We ran DFT (r2SCAN) on Be_Y in monoclinic YAl3N4 in Cm (ordered alloy) and found that its r_min(Be–N), charge state q = +1 is 1.75 Å and its magnitude of the Be displacement from its lattice site for defect charge +1 is 0.36 Å.